Computed values

compound; case; method; remark; result
clean Si-Co-Si trilayer-terminated CoSi2(111); "surface Co atom (bonded to 6 Si, and to C of the adsorbate; 0.1 Å below the adsorbate-free surface's top heavy atom) beside intact adsorbed CoCp(CO)2, θ = 0.91 nm⁻²"; r2SCAN ΔSCF on r2SCAN+rVV10 geometries; "its lab check passed, but had no case like this; partly dissociated, with a bond stretched by over 18%"; "core-level Co 2p3/2 binding-energy shift (relative to the substrate's own line) 0.31 eV; initial-state part of the Co 2p3/2 shift (relative to the substrate's own line) 0.48 eV; final-state (screening) part of the Co 2p3/2 shift (relative to the substrate's own line) -0.17 eV"
bare Co(0001); "surface Co atom (bonded to H and 9 Co, and to S of the adsorbate; 0.1 Å above the adsorbate-free surface's top heavy atom) beside reacted PhSH (split into C6H5S (on Co) and H (on Co)), coverage 1.19 per nm²"; RPBE ΔSCF on r2SCAN+rVV10 geometries; "its lab check passed, but had no case like this; other products may be lower; about the mean of a spin-split line"; core-level Co 2p3/2 binding-energy shift (relative to the substrate's own line) -0.11 eV